Computed values

| formula | case | functional | remark | defect formation energy E_f for q = +1 [eV] | defect formation energy E_f for q = 0 [eV] | defect formation energy E_f for q = -1 [eV] |
|---|---|---|---|---|---|---|
| In_Si near the a-SiO2/a-InGaZnO4 interface | 1.4 Å into the amorphous SiO2 from interface 1, at a site bonded to 4 O, Fermi level at the VBM of amorphous InGaZnO4, against tetragonal In and Si | HISS | one site in one model; a hybrid's energy for a metal is a doubtful reference; not checked against measurements | 7.25 | 7.97 | 8.96 |